Calculated properties

compound & space group & functional & result \\
\hline
K$_3$YSc$_2$Se$_6$ & C2/m & r2SCAN+rVV10 & energy above hull 7 meV/atom; cohesive energy 4.59 eV/atom; density 4.00 g/cm³ \\
CsCeSnSe$_4$ & P2$_1$/m & r2SCAN+rVV10 & energy above hull 7 meV/atom; cohesive energy 4.14 eV/atom; density 5.05 g/cm³; formation energy with spin-orbit coupling -1.361 eV/atom \\